Simulation summary

GaSb3As4 (P-3m1), with the lattice vectors of GaAl3As4; HSE12s; DOS within ~0.2 eV of EF: 0.320 states/eV per atom